First-principles data

Task: estimate the optB88-vdW result for IrCu5 (R32).
Answer: calculated band gap 0.00 eV

Task: estimate the GGA-PBEsol result for tetragonal Au5Cu (P4/mmm, no. 123).
Answer: ρ_0 × λ (∥ c) 9.219 10⁻¹⁶ Ω m²

Task: estimate the GGA-PBEsol result for cubic ScRhCu4 (F-43m, no. 216).
Answer: minimum optical phonon frequency ω_min at the Γ point (imaginary modes negative) 105.2 cm⁻¹, electron-phonon coupling strength λ 0.283 and electronic mean free path ℓ at 300 K 5.820 nm

Q: What does HSE give for tetragonal AgCu2AsTe4 (I-42m, no. 121) (+1.6% biaxial strain parallel to (001))?
A: The total energy per atom referenced to zero strain is 2.381 meV atom⁻¹ and the average of the two in-plane principal stresses (tension taken as positive) is 0.833 GPa.

Q: What does BLYP give for R-Nb2O5 (-3% uniaxial deformation along [001])?
A: The total energy per atom referenced to zero strain is 8.459 meV atom⁻¹ and the tension-positive uniaxial stress is -6.917 GPa.

Q: What does GW (G0W0 from r2SCAN) give for Ca2AuAs (R3m) (on the lattice of Ba2AuAs)?
A: The calculated band gap is 1.70 eV.

Q: What does optB88-vdW give for monoclinic Y2Fe2CSi2 (C2/m, no. 12) (at 1.5 GPa)?
A: The density of states within about 0.2 eV of the Fermi energy is 0.472 states/eV per atom.

Q: What does MACE-MPA-0 (machine-learned potential) give for monoclinic PbSb2O6 (C2/m, no. 12) (lattice parameters set to PbV2O6 values) (remark: doubtful: it relaxed to a cell whose proportions differ from the given one's by over 8%)?
A: The minimum optical phonon frequency ω_min at the Γ point (imaginary modes negative) is 42.57 cm⁻¹.